Simulation summary

| crystal | system | functional | remark | result |
|---|---|---|---|---|
| parallel bilayer of GeI2 midway between AbC AbC and AbC BcA stacking | stacking listed bottom to top, anions in uppercase | r2SCAN+rVV10 | not checked against measurements | stacking energy relative to AbC AbC 16.84 meV per unit cell; vertical separation between the closest atomic planes of neighboring layers 3.579 Å |
| monolayer HfSSe on monolayer ZrS2, Se-Hf-S from the bottom, in the stacking halfway between AbC AbC and AbC BcA | anion positions in capital letters, lowest plane first, strained to remove the lattice mismatch | DFT (LDA) | not checked against measurements | stacking energy relative to AbC AbC 36.30 meV per unit cell; vertical separation between the closest atomic planes of neighboring layers 2.992 Å; electrostatic potential offset between vacuum plateaus (top minus bottom) 115.6 mV |
| PtSSe/SnS2 heterobilayer (PtSSe on top, Se-Pt-S from the bottom) with the top layer slid 5/12 of the long cell diagonal from AbC CaB stacking | sites lettered from the bottom, anions upper-case, strained to a shared lattice, AbC AbC at 1/3 | r2SCAN+rVV10 | not checked against measurements | stacking energy relative to AbC AbC 8.59 meV per unit cell; vertical separation between the closest atomic planes of neighboring layers 3.168 Å; electrostatic potential offset between vacuum plateaus (top minus bottom) -795.6 mV |
| ZrSSe on ZrS2 with the S plane at the interface (S-Zr-Se upward), AbC BcA stacking | anion positions in capital letters, lowest plane first, strained to remove the lattice mismatch | r2SCAN+rVV10 | not checked against measurements | stacking energy relative to AbC AbC 21.61 meV per unit cell; vertical separation between the closest atomic planes of neighboring layers 3.130 Å; electrostatic potential offset between vacuum plateaus (top minus bottom) -54.3 mV; rigid-layer shear (C) mode frequency 12.2 1/cm; layer-breathing phonon frequency with the layers treated as rigid 35.3 1/cm; 2D electron density lost by the bottom layer to the top layer -0.09 ×10¹² cm⁻² |
| a bilayer of SnSSe (Se-Sn-S from the bottom) on ZrS2 midway between AbC AbC and AbC BcA stacking | sites lettered from the bottom, anions in capitals, strained to a common lattice | r2SCAN+rVV10 | not checked against measurements | stacking energy relative to AbC AbC 18.52 meV per unit cell; vertical separation between the closest atomic planes of neighboring layers 3.224 Å; electrostatic potential offset between vacuum plateaus (top minus bottom) -270.3 mV |
| bilayer of ZrSSe (S-Zr-Se from the bottom) in AbC CaB stacking | stacking listed bottom to top, anions in uppercase | rev-vdW-DF2 | not checked against measurements; sensitive to the choice of valence shells | stacking energy relative to AbC AbC 82.51 meV per unit cell; vertical separation between the closest atomic planes of neighboring layers 3.522 Å |